{"compound": "Hg3Cs2I8", "space_group": "Cm", "method": "r2SCAN+rVV10 shifted to the HSE06 gap", "refractive index along the b axis at 589 nm": 2.21, "refractive index for 589 nm light polarised at an angle of 17° to the a-axis": 2.24, "n at 589 nm along the indicatrix axis 37° from the crystallographic c axis": 2.36}
{"compound": "PrSi2P6", "space_group": "Cmc21", "method": "DFT-r2SCAN", "⟨q_Bader⟩(Pr) [e]": 1.82, "⟨q_Bader⟩(Si) [e]": 2.09, "⟨q_Bader⟩(P) [e]": -1.00}
{"compound": "NdMg2Ag", "space_group": "Fm-3m", "method": "DFT-r2SCAN", "CIE L*": 76, "redness (a*)": -7, "CIELAB b*": -2, "metric chroma C*ab": 7}
{"compound": "Sn6PdLa2", "space_group": "Amm2", "method": "DFT-r2SCAN", "C44 [GPa]": 38.7, "C55 [GPa]": 35.3, "C66 [GPa]": 47.1}